| Formula | Case | Theory | Remark | log10(R_Cu(111)/R_HfO2) for uptake at 150 °C | log10(R_Cu(111)/R_HfO2) for uptake at 250 °C | log10(R_Cu(111)/R_HfO2) for uptake at 350 °C |
|---|---|---|---|---|---|---|
| bare copper(111) versus amorphous HfO2, OH coverage 6.7 nm⁻² | initial uptake of (cyclopentadienyl)tris(dimethylamido)hafnium after the inhibitor diethyl sulfide (100 Pa; a layer with a one-molecule gap in each cell wherever it stays), precursor at 10 Pa | transition-state theory on rev-vdW-DF2//r²SCAN+rVV10 (no better than guessing on published processes) | this method missed its lab check on sticking probabilities; first steps on ideal surfaces, not a film's selectivity; one patch of a glass that a learned potential made; this approach missed its lab check on selectivity; uptake on Cu(111) is rough | -1.6 | -2.5 | -2.8 |